DFT results

Compound	Symmetry	Case	Method	Remark	Result
Al2ZnNi2	P4/mbm	Li_Zn defect, 25% Li substitution	DFT (r2SCAN)	-	density of electronic states g(E) within roughly 0.4 eV on either side of the Fermi level 0.305 states/eV per atom
D024 Pd3Ti	-	Au_Pd defect (site 1 of 2), 1-in-36 replacement	hybrid DFT (HSE06)	-	density of electronic states g(E) within roughly 0.4 eV on either side of the Fermi level 0.310 states/eV per atom
InSc4N3	P6_3/mmc	-	DFT (LDA)	-	density of electronic states g(E) within roughly 0.4 eV on either side of the Fermi level 0.274 states/eV per atom
In2PdRh3Y2	P3m1	neutral Pd_i defect, periodic cell with 32 atoms	r2SCAN+rVV10	-	density of electronic states g(E) within roughly 0.4 eV on either side of the Fermi level 0.533 states/eV per atom
Hf2Rh	Fd-3m	Zr substituting for Hf (6-fold site), 1 in 16	DFT (PBEsol)	-	density of electronic states g(E) within roughly 0.4 eV on either side of the Fermi level 0.921 states/eV per atom
Y3Zr3TaN8	R-3m	-	r2SCAN+rVV10	-	density of electronic states g(E) within roughly 0.4 eV on either side of the Fermi level 0.155 states/eV per atom
Ru4BaSb12	Im-3	Ni_Ru defect, 1-in-8 replacement	optPBE-vdW	-	density of electronic states g(E) within roughly 0.4 eV on either side of the Fermi level 0.437 states/eV per atom
MoW4Ta	P2_1/m	neutral V_W defect (next to 3 Mo and 5 W), periodic cell with 24 atoms	r2SCAN-L	-	density of electronic states g(E) within roughly 0.4 eV on either side of the Fermi level 0.606 states/eV per atom
In2Pd2Sc	P-3m1	neutral Pd_Sc defect, periodic cell with 30 atoms	DFT (r2SCAN)	-	density of electronic states g(E) within roughly 0.4 eV on either side of the Fermi level 0.382 states/eV per atom
HfCrCN	P4/mmm	W_Hf defect, 1-in-8 replacement	hybrid DFT (HSE06)	-	density of electronic states g(E) within roughly 0.4 eV on either side of the Fermi level 0.207 states/eV per atom; total spin magnetic moment of the cell 0.000 μB; largest local magnetic moment (spin contribution) 2.723 μB
PtCu3	Pm-3m	Mo substituting for Pt, 1 in 8	DFT (r2SCAN)	-	density of electronic states g(E) within roughly 0.4 eV on either side of the Fermi level 0.500 states/eV per atom
Y2IrNi	Fm-3m	neutral Ni vacancy, 32-atom cell	DFT (PBEsol)	-	density of electronic states g(E) within roughly 0.4 eV on either side of the Fermi level 0.530 states/eV per atom
W3TaS7Se	Cm	neutral V_S defect (site 2 of 7), periodic cell with 24 atoms	r2SCAN+D3(BJ)	-	density of electronic states g(E) within roughly 0.4 eV on either side of the Fermi level 0.285 states/eV per atom
Pd3PtMg2	Cmmm	-	HISS	-	density of electronic states g(E) within roughly 0.4 eV on either side of the Fermi level 0.283 states/eV per atom
Mo4TaTi	Cmmm	-	SOGGA	-	density of electronic states g(E) within roughly 0.4 eV on either side of the Fermi level 0.655 states/eV per atom
Ge2Si3C3	Pm	-	HISS	-	density of electronic states g(E) within roughly 0.4 eV on either side of the Fermi level 0.153 states/eV per atom
2H-TaS2	-	Bi_Ta defect, 5.56% Bi substitution	mBEEF	doubtful: the cells may differ in a second way, such as a distortion that only some of them made, so their differences needn't come from the stated change	density of electronic states g(E) within roughly 0.4 eV on either side of the Fermi level 0.501 states/eV per atom
V7Ge	Pm-3	-	DFT (LDA)	-	density of electronic states g(E) within roughly 0.4 eV on either side of the Fermi level 1.069 states/eV per atom
Nb3Ta2Zr	P4/mmm	neutral V_Zr defect, periodic cell with 24 atoms	HLE17	-	density of electronic states g(E) within roughly 0.4 eV on either side of the Fermi level 1.492 states/eV per atom
AuMg3	P6_3cm	-	DFT (PBEsol)	-	density of electronic states g(E) within roughly 0.4 eV on either side of the Fermi level 0.314 states/eV per atom
Y5Ge3	P6_3/mcm	Cd_Ge defect, 1-in-12 replacement	DFT (LDA)	-	density of electronic states g(E) within roughly 0.4 eV on either side of the Fermi level 0.736 states/eV per atom
Ti3Zr4N7	P-1	neutral V_Zr defect (site 1 of 2), periodic cell with 28 atoms	DFT (PBEsol)	-	density of electronic states g(E) within roughly 0.4 eV on either side of the Fermi level 0.317 states/eV per atom
NbZnF6	P312	neutral Nb_i defect, periodic cell with 24 atoms	r2SCAN+D3(BJ)	-	density of electronic states g(E) within roughly 0.4 eV on either side of the Fermi level 0.515 states/eV per atom
In3Ca4	R-3	neutral V_Ca defect (next to 2 Ca and 6 In), periodic cell with 28 atoms	HISS	-	density of electronic states g(E) within roughly 0.4 eV on either side of the Fermi level 0.402 states/eV per atom
In6Pd	P4/mmm	Ga_In defect (site 1 of 3), 1-in-24 replacement	DFT (r2SCAN)	-	density of electronic states g(E) within roughly 0.4 eV on either side of the Fermi level 0.429 states/eV per atom
Mo6WNb	P4/mmm	neutral W_Mo defect (site 1 of 3), periodic cell with 32 atoms	hybrid DFT (HSE06)	-	density of electronic states g(E) within roughly 0.4 eV on either side of the Fermi level 0.384 states/eV per atom
AlV5	Cmmm	-	hybrid DFT (HSE06)	-	density of electronic states g(E) within roughly 0.4 eV on either side of the Fermi level 0.603 states/eV per atom; G_VRH 72.00 GPa; polycrystalline Young's modulus (Hill) 191.3 GPa; Poisson's ratio νH in the Hill approximation 0.329; longitudinal sound speed in the polycrystalline material 6.970 km/s; vt (polycrystal) 3.520 km/s
In2La5As	I4/mcm	neutral V_La defect (14-fold site), periodic cell with 32 atoms	DFT (r2SCAN)	-	density of electronic states g(E) within roughly 0.4 eV on either side of the Fermi level 0.824 states/eV per atom
In2PdIrBa	P4/nmm	neutral Ir_i defect, periodic cell with 30 atoms	r2SCAN+rVV10	-	density of electronic states g(E) within roughly 0.4 eV on either side of the Fermi level 0.499 states/eV per atom
Ag3Ca5	Fmmm	neutral V_Ag defect (10-fold site), periodic cell with 32 atoms	DFT (r2SCAN)	-	density of electronic states g(E) within roughly 0.4 eV on either side of the Fermi level 0.682 states/eV per atom
VNbSb4	Cm	Ti_Nb defect, 1-in-6 replacement	optB88-vdW	-	density of electronic states g(E) within roughly 0.4 eV on either side of the Fermi level 0.408 states/eV per atom
V2Ta2GeSi	P4mm	Sb_Ge defect, 1-in-4 replacement	SOGGA	-	density of electronic states g(E) within roughly 0.4 eV on either side of the Fermi level 0.631 states/eV per atom